Calculated properties

molybdenum ad-atom on a single freestanding sheet of 2H-phase WS<sub>2</sub> by HSE06 (remark: the same atoms are lower as another defect; such sites, shapes and spins missed their lab check) -> height of the Mo atom above the sheet's outer atomic plane (charge 0) 2.11 Å, Bader charge of the Mo atom (charge 0) 0.41 e, net spin moment (charge -1) 3 μB, distance from the Mo atom to its nearest neighbour, S (charge -1) 2.27 Å, height of the Mo atom above the sheet's outer atomic plane (charge -1) 1.22 Å, Bader charge of the Mo atom (charge -1) 0.70 e
rock salt GaN with Zn on 4.17% of the cation sites and Hf on 4.17% of the cation sites, stress-free, one quasi-random Ga44Zn2Hf2N48 cell by PBEsol (remark: not checked against measurements) -> lattice constant a 4.243 Å
amorphous SiO2 with 4.1 OH per nm², reaction O-H* + RuCp2 → O-Ru(C5H5)* + CpH (RuCp2 = bis(cyclopentadienyl)ruthenium), 1.45 nm² cell by HSE06-D3(BJ)//r2SCAN+rVV10 (remark: not checked against measurements; includes a surface proton's move; one patch of a glass that a learned potential made; the reference surface relaxed to a lower form; the slab has a lower form) -> reaction energy (from the separated reactants to the adsorbed products) 0.69 eV, reaction energy (from the separated reactants to the separated products) 1.61 eV, desorption energy of the gaseous product 0.91 eV
clean Ru(0001) compared with amorphous HfO<sub>2</sub> with an OH density of 6.7 nm⁻², initial uptake of HfI4 with no inhibitor, precursor at 10 Pa by transition-state theory on rev-vdW-DF2//r2SCAN+rVV10 (no better than guessing on published processes) (remark: this method missed its lab check on sticking probabilities; first steps on ideal surfaces, not a film's selectivity; one patch of a glass that a learned potential made; this approach missed its lab check on selectivity; uptake on HfO2 may be too high; uptake on Ru(0001) may be too high) -> log10 of the uptake rate on Ru(0001) over that on HfO2 (150 °C) 0.0, log10 of the uptake rate on Ru(0001) over that on HfO2 (250 °C) 0.0, log10 of the uptake rate on Ru(0001) over that on HfO2 (350 °C) 0.0
low-k organosilicate glass (SiCOH) with a 1:1 CH3:Si ratio (Si<sub>22</sub>C<sub>22</sub>O<sub>33</sub>H<sub>66</sub> supercell), reaction Si-O + H2O → Si-OH + H-O of one molecule with one Si-O bond, at one 1.62 Å bond picked for a low transition state, with the attacked Si bonded to 3 O and 1 C, and the leaving O to 2 Si at an angle of 152° to the bond by rev-vdW-DF2 on r2SCAN+rVV10 geometries (remark: the same calculation in r2SCAN+rVV10 missed its lab check on reaction energies; the glass is a bond-switching model) -> reaction energy (from the free gas and the empty glass, negative if favourable) 0.04 eV
clean Mo(110), TiCl4 adsorbed, 1.12 nm² cell by r2SCAN+rVV10 (remark: the adsorbed molecule has a nearly broken bond) -> molecular adsorption energy (negative if bound) -4.02 eV
antipolar orthorhombic Pbca HfO<sub>2</sub> with a beryllium cation fraction of 6.25% and a compensating oxygen-vacancy concentration of 3.12% of O sites, stress-free, one quasi-random Hf30Be2O62 cell by PBEsol (remark: not checked against measurements) -> shortest edge of the pseudocubic cell 5.008 Å, middle edge of the pseudocubic cell 5.064 Å, longest edge of the pseudocubic cell 5.188 Å
CH<sub>3</sub>C(C)CH(ads) → CH<sub>3</sub>CC(ads) + CH(ads) on Mo<sub>3</sub>Si(110) with Si termination by r2SCAN+rVV10//rev-vdW-DF2 (remark: not checked against measurements) -> reaction energy (each species adsorbed separately) 1.16 eV
substitutional W on Ti sites at the (011) twin boundary of C54-TiSi<sub>2</sub>, one solute atom per 1.13 nm², with a the shortest axis and c the longest by r2SCAN (remark: not checked against measurements) -> Rice-Wang change in the work of separation per solute atom (negative if embrittling) (solute at its most stable site on either fracture surface) -0.10 eV, change in the work of separation per area (solute at its most stable site on either fracture surface) -0.01 J/m², free-surface segregation energy from a substitutional site in bulk TiSi2 (negative if bound) (solute at its most stable site on either fracture surface) -0.01 eV
gas-phase electron-impact dissociative ionization W(CO)<sub>2</sub>(NO) + e⁻ → NO⁺ + W(CO)<sub>2</sub> + 2e⁻ by PBE0-D3(BJ)//ωB97X-D3(BJ) (remark: not checked against measurements) -> thermochemical threshold energy at 0 K 12.92 eV
gas-phase abstraction Cu(iPr-amd) + CH3 → Cu(CH3CH(CH3)NC(CH2)NCH(CH3)CH3) + CH4, iPr-amd: N,N'-diisopropylacetamidinate by ωB97X-D3(BJ) -> C-H distance (reacting bond in the first reactant) 1.10 Å, C-H Mayer bond order (reacting bond in the first reactant) 0.94, Hirshfeld charge on the Cu in the first reactant 0.36 e, Hirshfeld charge on the C at the reaction site in the first reactant -0.11 e
tetragonal (P42/nmc) HfO2 with Gd on 12.5% of the cation sites and Nb on 12.5% of the cation sites, stress-free, one quasi-random Hf24Gd4Nb4O64 cell by r2SCAN (remark: the same calculation in r2SCAN+rVV10 missed its lab check) -> energy relative to the polar Pca21 phase -1.6 meV per formula unit
clean Ru(0001), reaction [C2F3O2]* + Ru(tmm)(CO)3 → [C2F3O2]Ru(tmm)(CO)2* + CO (Ru(tmm)(CO)3 = tricarbonyl(trimethylenemethane)ruthenium) at a full inhibitor layer of CF3COOH (bound by CF3COOH → C2O2F3* + ½ H2; 6.3 per nm²), 1.57 nm² cell, gas at 10 Pa by transition-state theory on rev-vdW-DF2//r2SCAN+rVV10 (remark: not checked against measurements; a higher saddle may lie on the way; a spectator ligand has slipped on or left its metal; with estimated vibrations) -> log10 of the net rate per site in s⁻¹, ignoring competing reactions (150 °C) -37.4, log10 of the net rate per site in s⁻¹, ignoring competing reactions (250 °C) -30.5, log10 of the net rate per site in s⁻¹, ignoring competing reactions (350 °C) -25.8
Hf<sub>0.5</sub>Zr<sub>0.5</sub>O<sub>2</sub> with the monoclinic P21/c structure, Ga acceptors on 12.5% of the cation sublattice, O-site vacancies (3.12%) providing charge compensation, clamped to the polar phase's (001) plane at 0% biaxial strain, in its own lowest orientation, one quasi-random Hf14Zr14Ga4O62 cell by PBEsol (remark: not checked against measurements) -> shortest edge of the pseudocubic cell 5.013 Å, middle edge of the pseudocubic cell 5.244 Å, longest edge of the pseudocubic cell 5.259 Å
peroxide O-O dimer (self-trapped holes, defect charge +2) in amorphous Ga-Zn-O (1:5 Ga:Zn), on atoms within a few Å of an O site at the top of the valence band, originally bonded to Zn at 1.93 Å, Zn at 2.01 Å, Zn at 2.04 Å, Zn at 2.08 Å by HSE06 (remark: a learned potential made the glass; not checked against measurements, and a related check on crystals missed; one site in one model) -> transition level below conduction band (+2/0) 1.96 eV, transition level above valence band (+2/0) 0.57 eV
aqueous half-reaction [Ru(NH3)2(H2O)4]³⁺ + e⁻ ⇌ [Ru(NH3)2(H2O)4]²⁺ by PBE0-D3(BJ)/SMD//B3LYP-D4 with no outer waters and a literature proton hydration energy (remark: the same calculation in ωB97M-V/SMD missed its lab check; the method's mean absolute error on like measurements is 0.38 V) -> standard reduction potential vs SHE 0.50 V